DFT results

We ran r2SCAN+rVV10 on C10H16N6S (P-1) and found that its conduction-band effective mass is 13.00 m_e.
When Sc3IrC4 (scandium iridium carbide) (C2/m, #12) is calculated with r²SCAN, the ρλ along the worst axis is 98.2 ×10⁻¹⁶ Ω m².
When Ni(BF4)2 (C2/c, #15) is calculated with r2SCAN+U+rVV10 shifted to the HSE06 gap, the photon energy hν at the 1 per micron onset of direct absorption is 6.49 eV, the computed optical absorption onset relative to Eg is 0.03 eV, the photon energy hν at the 10 per micron onset of direct absorption is 7.30 eV, the coefficient of direct absorption for 589 nm light is 0.00 per μm and the maximum theoretical PV efficiency for a 0.5-micrometer-thick absorber (direct absorption only) is 0.0 %.
We ran r²SCAN on the Nb-Co-Pd compound Nb2CoPd (P4/mmm, #123) and found that its bulk modulus B0 is 193 GPa.